crystal  case  functional  remark  ΔEB(Ti 2p3/2) relative to the substrate line [eV]
clean TiN(100) surface  surface Ti atom (bonded to 5 N, and to Br of the adsorbate; 0.1 Å above the adsorbate-free surface's top heavy atom; one of 2 alike) beside reacted Br2 (split into 2 × Br (on Ti)), at a coverage of 0.86/nm²  PBEsol ΔSCF on r²SCAN+rVV10 geometries  its lab check passed, but had no case like this; other products may be lower  0.40